Simulation summary

Task: estimate the DFT (PBEsol) result for lanthanum replacing scandium (LaSc) in tetragonal intermetallic Mg2ScZn [No. 139] (substitution level 1/10).
Answer: density of states within about 0.4 eV of the Fermi level 0.532 states/eV per atom

Q: What does MS-B86bl give for triclinic InAuAs2 (indium gold arsenide) [No. 2]?
A: The density of states within about 0.4 eV of the Fermi level is 0.236 states/eV per atom.

Task: estimate the DFT (PBEsol) result for monoclinic Na2MoCl4F2 [No. 12].
Answer: density of states within about 0.4 eV of the Fermi level 0.350 states/eV per atom, spin polarisation near the Fermi level 99.39 % and largest spin moment on one atom 1.596 μB

Q: What does DFT (r2SCAN) give for La substituting for Y in Y3InO [P63/mmc] (16.7% La)?
A: The density of states within about 0.4 eV of the Fermi level is 0.796 states/eV per atom.

Q: What does HSE12 give for SnSi3 [P3m1]?
A: The density of states within about 0.4 eV of the Fermi level is 0.036 states/eV per atom.

Task: estimate the DFT (PBEsol) result for neutral cobalt on the aluminum site (CoAl) (next to 8 Al, 2 Co and 2 Ni) in monoclinic intermetallic Co5Ni2Al5 [No. 5] (36-atom simulation cell).
Answer: density of states within about 0.4 eV of the Fermi level 0.999 states/eV per atom, spin polarisation near the Fermi level -39.82 %, net spin moment of the cell 16.96 μB and largest spin moment on one atom 1.391 μB

Q: What does mBEEF give for Ge substituting for In in Sc3In2Al [P4/mmm] (1 in 8)?
A: The density of states within about 0.4 eV of the Fermi level is 0.773 states/eV per atom.

Task: estimate the hybrid DFT (HSE06) result for vanadium replacing molybdenum in tetragonal intermetallic Ta3Mo2 [No. 139] (substitution level 1/10).
Answer: density of states within about 0.4 eV of the Fermi level 0.758 states/eV per atom

Task: estimate the r2SCAN+SOC result for yttrium replacing niobium (YNb) in hexagonal niobium diboride (Y doping level: 4.17%).
Answer: density of states within about 0.4 eV of the Fermi level 0.313 states/eV per atom

Q: What does DFT (LDA) give for Ir4CuAl5 [P4/mmm]?
A: The density of states within about 0.4 eV of the Fermi level is 0.246 states/eV per atom.

Task: estimate the OFR2 result for a neutral vacancy on the platinum sublattice (VPt) in orthorhombic intermetallic LaPt [No. 63] (24-atom simulation cell).
Answer: density of states within about 0.4 eV of the Fermi level 0.759 states/eV per atom

Task: estimate the optB88-vdW result for orthorhombic intermetallic Y2Pd3AgAl4 [No. 21].
Answer: density of states within about 0.4 eV of the Fermi level 0.607 states/eV per atom

Task: estimate the r2SCAN+SOC result for aluminum replacing gold (AlAu) in rhombohedral Nb3AuN (niobium gold nitride) [No. 166] (substitution level 1/7).
Answer: density of states within about 0.4 eV of the Fermi level 0.738 states/eV per atom

Q: What does DFT (r2SCAN) give for monoclinic Nb7B6S [No. 5] (pair arrangement: intermediate)?
A: The density of states within about 0.4 eV of the Fermi level is 0.365 states/eV per atom.

Q: What does hybrid DFT (HSE06) give for rock salt zirconium nitride [No. 225]?
A: The density of states within about 0.4 eV of the Fermi level is 0.275 states/eV per atom.

Q: What does DFT (LDA) give for orthorhombic intermetallic ZrMnZn2Cu2 [No. 44]?
A: The density of states within about 0.4 eV of the Fermi level is 0.766 states/eV per atom, the spin polarisation near the Fermi level is -65.57 %, the shear modulus (Hill average) is 72.71 GPa, the Young's modulus (Hill average) is 187.8 GPa, the highest zone-centre vibration of the computed cell is 349.6 cm⁻¹ and the largest spin moment on one atom is 3.027 μB.

Q: What does DFT (PBEsol) give for chlorine replacing oxygen (ClO) (site 1 of 2) in orthorhombic lanthanum cobaltite [No. 62] (Cl doping level: 8.33%)?
A: The density of states within about 0.4 eV of the Fermi level is 0.574 states/eV per atom, the spin polarisation near the Fermi level is -45.69 %, the net spin moment of the cell is 5.451 μB and the largest spin moment on one atom is 1.982 μB.

Q: What does DFT (r2SCAN) give for a neutral Ru vacancy in WRu2Al [Fm-3m] (32-atom cell)?
A: The density of states within about 0.4 eV of the Fermi level is 0.883 states/eV per atom.

Task: estimate the DFT (r2SCAN) result for orthorhombic La2ScPd4Si3 (lanthanum scandium palladium silicide) [No. 21].
Answer: density of states within about 0.4 eV of the Fermi level 0.600 states/eV per atom

Task: estimate the rVV10 result for MgZr2In [P4/mmm].
Answer: density of states within about 0.4 eV of the Fermi level 0.855 states/eV per atom

Q: What does DFT (r2SCAN) give for niobium replacing hafnium (NbHf) (6-fold site) in Ti2Ni-type Hf2Rh (substitution level 1/16)?
A: The density of states within about 0.4 eV of the Fermi level is 0.844 states/eV per atom.

Q: What does hybrid DFT (HSE06) give for tetragonal Ca2Ta25C27 (calcium tantalum carbide) [No. 139] (pair arrangement: intermediate)?
A: The density of states within about 0.4 eV of the Fermi level is 0.249 states/eV per atom.

Task: estimate the hybrid DFT (HSE06) result for aluminum replacing indium (AlIn) in cubic intermetallic Ag7In [No. 225] (substitution level 1/4).
Answer: density of states within about 0.4 eV of the Fermi level 0.202 states/eV per atom

Q: What does vdW-DF-cx give for indium replacing molybdenum (In_Mo) (site 1 of 2) in trigonal Mo2VSnS8 (molybdenum vanadium tin sulfide) [No. 156] (substitution level 1/6)?
A: The density of states within about 0.4 eV of the Fermi level is 0.345 states/eV per atom, the spin polarisation near the Fermi level is -14.14 % and the largest spin moment on one atom is 0.832 μB.

Q: What does N12 give for Zr substituting for Hf in HfTi4NbN6 [P4mm] (1 in 4)?
A: The density of states within about 0.4 eV of the Fermi level is 0.439 states/eV per atom.

Q: What does optB88-vdW give for indium replacing tantalum (InTa) in cubic Ba2TaNbO6 (barium tantalum niobium oxide) [No. 225] (substitution level 1/4) (remark: doubtful)?
A: The density of states within about 0.4 eV of the Fermi level is 0.327 states/eV per atom.

Q: What does DFT (PBEsol) give for a neutral vacancy on the oxygen sublattice (VO) (next to 1 Mn, 1 Sb and 1 Sn) in orthorhombic MnSnSb2O8 [No. 65] (24-atom simulation cell) (remark: not the ground state)?
A: The density of states within about 0.4 eV of the Fermi level is 0.209 states/eV per atom, the spin polarisation near the Fermi level is 56.21 %, the net spin moment of the cell is 8.418 μB and the largest spin moment on one atom is 3.821 μB.

Task: estimate the TM result for trigonal Hf5ZrC4N2 [No. 156].
Answer: density of states within about 0.4 eV of the Fermi level 0.173 states/eV per atom

Q: What does r2SCAN+SOC give for bismuth replacing tin (BiSn) (site 3 of 3) in tetragonal intermetallic Ni5Sn7 [No. 107] (substitution level 1/21)?
A: The density of states within about 0.4 eV of the Fermi level is 0.435 states/eV per atom.

Q: What does hybrid DFT (HSE06) give for hexagonal Zr3Ti3GaSb2 (zirconium titanium gallium antimonide) [No. 189]?
A: The density of states within about 0.4 eV of the Fermi level is 0.308 states/eV per atom.

Q: What does r2SCAN+rVV10 give for cadmium replacing zinc (CdZn) in hexagonal Mn4ZnN3 (manganese zinc nitride) [No. 194] (Cd doping level: 16.7%)?
A: The density of states within about 0.4 eV of the Fermi level is 0.486 states/eV per atom, the spin polarisation near the Fermi level is 9.32 %, the net spin moment of the cell is 84.85 μB and the largest spin moment on one atom is 3.496 μB.

Task: estimate the DFT (r2SCAN) result for platinum replacing titanium (PtTi) (12-fold site) in tetragonal Ti5Se4 (titanium selenide) [No. 87] (substitution level 1/15).
Answer: density of states within about 0.4 eV of the Fermi level 0.734 states/eV per atom